First-principles data

Calculations on Tl$_3$CdNp$_2$O$_9$ (space group P-3m1, #164) with r²SCAN+U yield a magnetization M of 0.00 μB per atom. Calculations on MnTiCl6 (space group P-31m) with r²SCAN+U+rVV10 yield an electron effective mass m$_n$* (density of states) of 16 m_0, a conduction-band effective DOS at 300 K of 1.6e+21 per cm³, an energy distance to the next-lowest conduction band with the same spin orientation of 0.12 eV, a hole effective mass of 10 m_0, a hole DOS mass m$_{dh}$ of 10 m_0 and a VB effective density of states at 300 K of 7.9e+20 per cm³.